First-principles data

Calculations on Cs2CdSiO4 [C2221] with r²SCAN+rVV10 yield a net magnetization of 0.0 μ_B/atom.
Calculations on cubic Hf3N4 [I-43d] with derived from AMSET without the carriers' screening of phonons (r²SCAN's bands fitted to HSE06's, with spin-orbit coupling), and from the phonons' Boltzmann equation (r²SCAN) yield a p-type zT_max at 600 K with κ_lat extrapolated from 300 K of 0.19.
With HSE06+D3, we obtain for NaInBr2 [I41/amd] a computed energy gap of 2.2 eV.
With Boltzmann equation in r²SCAN, we obtain for KNbMo2Si6N12 [P-62m] (temperature: 300) an average frequency-normalised phonon broadening at 300 K at the r2SCAN level of 0.2 % and a relative coherence contribution to the lattice thermal conductivity at 300 K (BTE, r2SCAN) of 2.13 %.
With r²SCAN+U, we obtain for the (11-26) facet of ZnMnTi2O6 [R3] a specific surface energy of 1.4 J m⁻².
With r²SCAN+D4, we obtain for the (01-12) facet of LiZrTe2 [P-3m1] a work function of 3.9 eV.
With r²SCAN, we obtain for BeGa2O4 [P21/m] (temperature: 300) a c-axis lattice thermal conductivity at 300 K from the Boltzmann transport equation with r2SCAN of 14.61 W m⁻¹ K⁻¹.
Calculations on the (0001) facet of CaCu4Au [P-6m2] with r²SCAN yield a specific surface energy of 1.3 J m⁻².
Calculations on Nb2MoO8 [Cmm2] with HSE06 yield a computed E_g^dir of 3.05 eV.
With r²SCAN, we obtain for Hf2TlC [R-3m] a bulk modulus K of 137 GPa.
With HSE06, we obtain for GaBF4 [I-42m] a HSE06 minimum same-k energy spacing from the lowest conduction band to the next near the conduction band minimum (up to 5 eV) of 1.24 eV.
Calculations on PdPb [P63/mmc] with r²SCAN yield a shear modulus G of 24 GPa and a Young modulus of 65 GPa.
With HSE06, we obtain for MgPtTeO6 [P-31c] a computed E_g^dir of 4.18 eV, a density of 7.23 g cm⁻³ and a formation energy ΔE_cp relative to the most competing phases of -21 meV per atom.
With r²SCAN, we obtain for TlCuCd2Sb2Se2S4 [Pmn21] an E_f of -0.4 eV/atom.
With Boltzmann equation in the hybrid HSE06, we obtain for ordered Sn0.2Si0.8 [Cmcm] (temperature: 300) an orientationally averaged κ_ph at T = 300 K from the BTE with HSE06 force constants of 23.77 W m⁻¹ K⁻¹, a mode-averaged phonon linewidth normalized by frequency at 300 K with the HSE06 hybrid functional of 0.4 % and an off-diagonal share of the lattice thermal conductivity at 300 K in an HSE06 BTE calculation of 0.54 %.
With r²SCAN+rVV10, we obtain for the (210) facet of NaGeTe2 [P2/c] a specific surface energy of 0.3 J m⁻².
Calculations on nickeline (nickel arsenide) [P63/mmc] with r²SCAN yield a r.m.s. velocity on the Fermi surface of 7.31 10⁵ m/s, a plasma frequency along the a axis of 6.54 eV, an intraband plasma frequency for b-axis polarisation of 6.54 eV and a c-axis plasma energy ħω_p of 6.99 eV.
With Eliashberg theory (on r²SCAN's linear response, with PBEsol's spin-orbit correction), we obtain for ordered Ta1.5Nb1.5Sn [Amm2] a coherence length ξ of the defect-free superconductor from r2SCAN, with any correction for spin-orbit interaction of 96 nm, a λ⟨ω²⟩ (r2SCAN, with any SOC correction) of 146 meV² and an Allen–Dynes logarithmic average frequency of 12.3 meV.
With r²SCAN, we obtain for the (11-20) facet of Fe7Ga5Al19 [R-3] (no spin) (remark: may be polar) a specific surface energy of 1.6 J m⁻².
With r²SCAN, we obtain for RbPd2P2 [Cmcm] an atomic volume of 24 A^3/atom.
With phonons at Γ and the response to a field (r²SCAN), we obtain for Cu3TaTe2Se2 [Cmm2] (temperature: 900, bands: hse06, carriers: electrons, doping: 19) a low-frequency dielectric constant used as input to AMSET of 7.8 and an effective polar phonon energy of 24 meV.
Calculations on Cu2BeSiS4 [I-42m] with r²SCAN yield a lattice contribution to the thermal conductivity at 300 K, maximized over direction (Boltzmann equation, r2SCAN functional) of 10.45 W m⁻¹ K⁻¹ and a κ_L(isotopically pure)/κ_L(natural) − 1 (r2SCAN, 300 K) of 1.0 %.
With r²SCAN, we obtain for KZnCrO4F [C2/c] a density of 3.60 g cm⁻³, a formation energy ΔE_cp relative to the most competing phases of 0 meV per atom and a cohesive energy per atom of 4.36 eV/atom.
With r²SCAN, we obtain for potassium hydride [Cmcm] a computed energy gap of 3.3 eV.